DFT results

When ordered HgSe0.8Te0.2 (I-4m2) (+1% uniaxial strain along [001]) is calculated with Stillinger-Weber (force field), the total energy per atom referenced to zero strain is 0.324 meV/atom and the uniaxial tensile stress (negative in compression) is 0.357 GPa.

When ordered Ga0.2Al0.8As (Imm2) (+1% uniaxial strain along [001], other dimensions held) is calculated with PBE, the total energy per atom referenced to zero strain is 0.763 meV/atom and the uniaxial tensile stress (negative in compression) is 1.023 GPa.

When orthorhombic tridymite (SiO2) (C2221) (-0.75% uniaxial strain along [100]) is calculated with PBE+D3(BJ), the total energy per atom referenced to zero strain is 0.319 meV/atom and the uniaxial tensile stress (negative in compression) is -0.427 GPa.

We ran PET-OMAD-S (machine-learned potential) on In8P5As3 (Pm) (+2.4% uniaxial strain along [100]) and found that its total energy per atom referenced to zero strain is 4.629 meV/atom and its uniaxial tensile stress (negative in compression) is 2.329 GPa.

We ran GFN1-xTB (tight binding) on Ga5AlAs6 (Cm) (+1.6% uniaxial strain along [001]) and found that its total energy per atom referenced to zero strain is 1.395 meV/atom and its uniaxial tensile stress (negative in compression) is 1.207 GPa.

We ran PBE on LiAuS (Fddd) (+1% biaxial strain in the (100) plane) and found that its total energy per atom referenced to zero strain is 0.551 meV/atom and its avg. in-plane stress (+ = tension) is 0.535 GPa.

We ran rigid-ion Morse (force field) on ordered ZrGe0.5Si0.5O4 (P3) (-1.5% uniaxial strain along [11-20]) and found that its total energy per atom referenced to zero strain is 0.787 meV/atom and its uniaxial tensile stress (negative in compression) is -0.639 GPa.

We ran PBE on Ba2TiSnO6 (Pmm2) (+2% biaxial strain in the (001) plane) and found that its total energy per atom referenced to zero strain is 8.787 meV/atom and its avg. in-plane stress (+ = tension) is 5.094 GPa.

We ran GFN1-xTB (tight binding) on ordered MoS1.5Se0.5 (P3m1) (-1.5% uniaxial strain along [1-100]) (remark: doubtful: it relaxed to a cell whose proportions differ from the given one's by over 8%) and found that its total energy per atom referenced to zero strain is 1.762 meV/atom and its uniaxial tensile stress (negative in compression) is -2.062 GPa.

We ran PET-OMat-S (machine-learned potential) on In7P6As (R3m) (+0.8% biaxial strain in the (0001) plane) and found that its total energy per atom referenced to zero strain is 1.318 meV/atom and its avg. in-plane stress (+ = tension) is 0.969 GPa.

We ran LAK on Sc2GaY2N5 (I4/mmm) (+0.5% uniaxial strain along [100]) and found that its total energy per atom referenced to zero strain is 0.291 meV/atom and its uniaxial tensile stress (negative in compression) is 1.463 GPa.

When SiS2-type BeBr2 (-2.4% uniaxial strain along [001]) is calculated with PBE+D3(BJ), the total energy per atom referenced to zero strain is 2.369 meV/atom and the uniaxial tensile stress (negative in compression) is -1.123 GPa.

We ran MACE-MPA-0 (machine-learned potential) on Hf2Ti2NbN5 (Cm) (+2% uniaxial strain along [001], other dimensions held) and found that its total energy per atom referenced to zero strain is 5.345 meV/atom and its uniaxial tensile stress (negative in compression) is 7.603 GPa.

We ran MACE-MPA-0+D3(BJ) (machine-learned potential) on YPtBi (F-43m) (+1.6% uniaxial strain along [001], other dimensions held) and found that its total energy per atom referenced to zero strain is 2.919 meV/atom and its uniaxial tensile stress (negative in compression) is 2.321 GPa.

When delafossite YCuO2 (R-3m) (+0.5% uniaxial strain along [0001]) is calculated with SevenNet-0 (machine-learned potential), the total energy per atom referenced to zero strain is 0.241 meV/atom and the uniaxial tensile stress (negative in compression) is 0.984 GPa.

When a nanosheet of ordered InSe0.75S0.25 (+2.4% biaxial strain in its plane) is calculated with PBE, the total energy per atom referenced to zero strain is 7.666 meV/atom and the mean in-plane 2D stress (positive = tensile) is 1.403 N/m.